First-principles data

A sheet of In6Te2SSe3 was studied in PET-OMAD-S (machine-learned potential) (remark: doubtful: the cell and its end members may not have kept one structure), where its mixing energy relative to isostructural In₂TeSe and In₂SSe sheets equals -7.073 meV atom⁻¹.